When a perovskite-type SrTiO₃/BaTiO₃ superlattice with (110) interfaces (repeating sequence of 1 then 3 cation planes, unstressed cell) is calculated with DFT (PBEsol) (remark: not checked against measurements), the energy relative to 0.25 perovskite SrTiO3 + 0.75 perovskite BaTiO3 is 14.3 meV per formula unit.